First-principles data

At the BLYP level, a cobalt atom occupying a manganese lattice site in Pd5MnS (P4/mmm) (on 1 of 4 sublattice sites) shows an average DOS within approximately ±0.4 eV of the Fermi level of 0.562 states/eV per atom, a spin polarisation of the electronic states near the Fermi level of -7.64 %, a net magnetic moment of the simulation cell (spin only) of 17.2 Bohr magnetons and a largest local magnetic moment (spin contribution) of 4.034 Bohr magnetons.
At the MS-PBEl level, a (11-20)-oriented ordered YTe0.5S0.5 surface (R3m) (t_film = 4.0 Å) shows an E_vac − EF of 3.3 eV.
According to SevenNet-0 (machine-learned potential), Ga2Co3Mn (Cmmm) has a cell volume per atom of 12 Å3/atom.
At the HSE level, a cobalt atom occupying a copper lattice site (site 2 of 3) in Cu3Ag3P2S8 (P1) (on 1 of 6 sublattice sites) shows a substitutional energy of -0.2 eV.
At the mBEEF level, a neutral H interstitial in Ba2ScSnO6 (Fm-3m) (30-atom cell) shows an average DOS within approximately ±0.4 eV of the Fermi level of 0.604 states/eV per atom.
According to HSE, the neutral palladium vacancy in tetragonal PdO (P42/mmc) (supercell of 32 atoms, under oxygen-rich conditions) (remark: doubtful: it includes the strain energy of another functional's geometry) has an E_form of 1.5 eV.
According to HSE, a neutral N vacancy (site 3 of 7) in InGa7N7As (Pm) (32-atom cell, from the pure elements) (remark: doubtful: it includes the strain energy of another functional's geometry) has an E_form of 1.9 eV.
At the r²SCAN level, a (111)-oriented Ti3Sb surface (Pm-3m) (t_film = 7.1 Å) shows an average DOS within approximately ±0.2 eV of the Fermi level of 1.280 states/eV per atom.